Ti5Pt5Ge3Si2 (No. 160), Au incorporated on the Pt sublattice (site 2 of 5), 20% Au by r²SCAN -> total spin moment m_s of the cell 1 μB, maximum spin magnetic moment on a single atom 0.778 μB